Calculated properties

Au5 Pt1 (C2/m), pressurized to 12 GPa by r²SCAN => DOS within ~0.2 eV of EF 0.320 states/eV per atom
MgYPt2 (P4/mmm) by HSEsol+SOC => DOS within ~0.2 eV of EF 0.221 states/eV per atom, Fermi velocity averaged over the Fermi surface 8.573 10⁵ m/s
Ru1 Sn2 (I4/mcm), +2% biaxial (110) strain at constant perpendicular cell length by WC => DOS within ~0.2 eV of EF 0.682 states/eV per atom
VCr2 (I4/mmm) by HSE => DOS within ~0.2 eV of EF 0.384 states/eV per atom, Fermi velocity averaged over the Fermi surface 6.556 10⁵ m/s
C1 Si7 (P-4m2) by r2SCAN+D3(BJ) => DOS within ~0.2 eV of EF 0.025 states/eV per atom
hexagonal ZrO (P-62m), +5.4% shear strain between [0001] and [1-100] by HSE03 => DOS within ~0.2 eV of EF 0.023 states/eV per atom, energy relative to the unstrained structure 16.61 meV/atom, τ 7.729 GPa
Ca1 Hf1 Pt2 Sn1 (I-4m2), constrained to the CaTiPt2Sn lattice by r²SCAN => DOS within ~0.2 eV of EF 0.538 states/eV per atom
dicopper antimonide (Cu2Sb) (Fm-3m) by AM05 => DOS within ~0.2 eV of EF 0.369 states/eV per atom, Fermi velocity averaged over the Fermi surface 9.180 10⁵ m/s
Ge9 Pb1 (I-4m2) by GFN1-xTB (tight binding) => DOS within ~0.2 eV of EF 0.080 states/eV per atom
Au1 In2 Pd5 (I4/mmm) by WC (remark: doubtful: the average over energy may be far from the value at the Fermi level itself, and can even change the other way) => DOS within ~0.2 eV of EF 0.509 states/eV per atom
Au3 Zn1 (P4/mmm) by GGA-PBEsol => DOS within ~0.2 eV of EF 0.273 states/eV per atom, Fermi velocity averaged over the Fermi surface 11.54 10⁵ m/s, isotropically averaged Drude plasma energy 8.425 eV, basal-plane Drude plasma energy ħω_p 8.398 eV, c-axis Drude plasma frequency 8.480 eV, product of resistivity and electron mean free path, averaged over directions 8.825 10⁻¹⁶ Ω m²
PbCd4SeTe4 (I4/mmm) by HSE => DOS within ~0.2 eV of EF 0.249 states/eV per atom
Al1 C2 Hf4 Sn1 (P-6m2) by HSE => DOS within ~0.2 eV of EF 0.258 states/eV per atom
Ba1 Mg3 (Pmmm) by GGA-PBEsol => DOS within ~0.2 eV of EF 0.790 states/eV per atom, isotropically averaged Drude plasma energy 4.760 eV, product of resistivity and electron mean free path, averaged over directions 14.09 10⁻¹⁶ Ω m²
In1 Sn2 (C2/m) by MS-PBEl => DOS within ~0.2 eV of EF 0.518 states/eV per atom, Fermi velocity averaged over the Fermi surface 11.12 10⁵ m/s
K1 Nb2 O6 Sr1 (P4/mmm) by optB88-vdW+U => DOS within ~0.2 eV of EF 0.185 states/eV per atom
Cr1 Ir3 Mn3 V1 (P-6m2) by DFT-LDA => DOS within ~0.2 eV of EF 1.326 states/eV per atom
Ba1 Ca2 Y1 (P4/mmm) by HSE03 => DOS within ~0.2 eV of EF 1.232 states/eV per atom, Fermi velocity averaged over the Fermi surface 1.631 10⁵ m/s
CdRuPdIn (F-43m), on the lattice of MgRuPdIn by TASK => DOS within ~0.2 eV of EF 0.383 states/eV per atom, Fermi velocity averaged over the Fermi surface 5.693 10⁵ m/s
Al1 As1 N1 Sc1 (R3m), constrained to the GaAlNAs lattice by GGA-PBEsol => DOS within ~0.2 eV of EF 0.182 states/eV per atom
D0a TiCu3 by HSE => DOS within ~0.2 eV of EF 0.510 states/eV per atom
Cd1 Mg2 Pt1 Sr1 (I4mm) by GGA-PBEsol => DOS within ~0.2 eV of EF 0.501 states/eV per atom, GH 19.46 GPa, Young's modulus (Voigt–Reuss–Hill average) 51.50 GPa, elastic stiffness constant C11 64.59 GPa, elastic stiffness constant C12 36.09 GPa, elastic stiffness constant C13 40.54 GPa
Ir1 La4 Ru1 (Cmmm) by GGA-PBEsol => DOS within ~0.2 eV of EF 0.676 states/eV per atom, isotropically averaged Drude plasma energy 2.679 eV, product of resistivity and electron mean free path, averaged over directions 25.27 10⁻¹⁶ Ω m²
Y2Cu2In (Immm) by optB86b-vdW => DOS within ~0.2 eV of EF 0.815 states/eV per atom
1T-silicon ditelluride (P-3m1), biaxially strained by +2.4% in the (0001) plane by M06-SX => DOS within ~0.2 eV of EF 0.302 states/eV per atom, Fermi velocity averaged over the Fermi surface 4.760 10⁵ m/s
C1 N1 Nb2 Ru2 (Pm) by vdW-DF-cx => DOS within ~0.2 eV of EF 0.584 states/eV per atom
Cu1 Ga1 Ir1 Pd1 (F-43m), biaxially strained by +2% in the (001) plane by rSCAN => DOS within ~0.2 eV of EF 0.324 states/eV per atom, Fermi velocity averaged over the Fermi surface 6.147 10⁵ m/s, energy relative to the unstrained structure 6.750 meV/atom, avg. in-plane stress (+ = tension) 4.122 GPa
O1 Sc3 (P6322) by DFT-LDA => DOS within ~0.2 eV of EF 1.467 states/eV per atom
ordered SnS1.5Se0.5 (P3m1) by optB86b-vdW => DOS within ~0.2 eV of EF 0.397 states/eV per atom
Al4 Pt1 (I4/mmm) by HSE => DOS within ~0.2 eV of EF 0.262 states/eV per atom
Ti3 W5 (Pm) by TPSS => DOS within ~0.2 eV of EF 0.991 states/eV per atom
Br2 O1 Os1 (Immm), constrained to the OsOCl2 lattice by DFT-LDA => DOS within ~0.2 eV of EF 0.238 states/eV per atom, Fermi velocity averaged over the Fermi surface 7.571 10⁵ m/s